Simulation summary

Compound; Symmetry; System; Functional; Remark; Result
MgHf2Ni4Al; P-3m1; (10-10) surface, 7.1 Å film; PBEsol; -; surface energy 2.50 J/m^2
Ag₄Ba₂InSn₃; P4̄m2, no. 115; neutral In on the Ba site, 30-atom host supercell, chemical potentials taken from the elemental phases; optB88-vdW; doubtful: it includes the strain energy of another functional's geometry; formation energy E_f 2.60 eV
ZrAuIn2; P4/mmm; -; SevenNet-0 (machine-learned potential); -; volume 21.4 Å³ per atom
ordered Cu₂Sn₀.₅Si₀.₅Te₃; Cm, no. 8; -; HSE06; doubtful: it includes the strain energy of another functional's geometry; formation energy from the elements -0.22 eV atom⁻¹
AsCa₂Rh₃; R3̄m, no. 166; neutral As-site vacancy, 24-atom supercell; SG4; -; density of states N(E) averaged over approximately E_F ± 0.4 eV 0.647 states/eV per atom
Ge₄Hf₂O₁₅SSn₂; Cm, no. 8; distant dopant pair; HSE06; -; "calculated maximum bandgap in the neighbourhood of the Fermi energy 2.256 eV; calculated HOMO-LUMO energy gap ΔE_HL 2.256 eV"
InLa₄Te₃; I4/mmm, no. 139; (100) surface plane, film thickness 16.0 Å; r2SCAN; -; "mean NN distance 3.203 Å; separation of the film's two opposite outermost atomic planes 13.38 Å; shortest nearest-neighbor distance 3.095 Å"
AuGaOY₄; P2₁/m, no. 11; neutral Au on the Ga site, 28-atom host supercell, chemical potentials taken from the elemental phases; PET-MAD-S 1.6 (machine-learned potential); -; formation energy E_f -0.21 eV
Al₅Cu₂; R3̄m, no. 166; Sn substituting for Al (next to 12 Al), on 1 of 35 sublattice sites; r2SCAN; -; density of states N(E) averaged over approximately E_F ± 0.4 eV 0.334 states/eV per atom
Ag2Ga2S3Te; C2; P substituting for S (site 1 of 2), 1 in 12; HSE06; -; "calculated maximum bandgap in the neighbourhood of the Fermi energy 1.166 eV; calculated HOMO-LUMO energy gap ΔE_HL 0.000 eV; maximum local spin moment 0.268 μ_B"
SiTi₅; R32, no. 155; (101̄0) surface plane, film thickness 4.3 Å; r2SCAN; -; electron work function 3.85 eV
P₂PtSi₃; P1, no. 1; Ga substituting for Si (site 3 of 6), on 1 of 24 sublattice sites; MACE-MPA-0 (machine-learned potential); -; energy of substitution 0.21 eV
As₂Cs₄Zn; R3̄m, no. 166; neutral Cs-site vacancy (4-fold site), 28-atom supercell; PBEsol; doubtful; "M_tot per cell 0.193 μ_B; maximum local spin moment 0.011 μ_B"
ordered Cd₀.₇₅Zn₀.₂₅S; Amm2, no. 38; neutral interstitial Zn, 32-atom supercell; HSE06; -; "calculated maximum bandgap in the neighbourhood of the Fermi energy 1.070 eV; calculated HOMO-LUMO energy gap ΔE_HL 0.990 eV"
AgPd₅; P4/mmm, no. 123; (110) surface plane, film thickness 11.7 Å; HISS; -; electron work function 5.05 eV
CsK3In6; I4mm; -; PBEsol; doubtful: the cell and its end members may not have kept one structure; enthalpy of mixing ΔH_mix from the I4/mmm end members Cs₂In₃ and K₂In₃ 6.838 meV atom⁻¹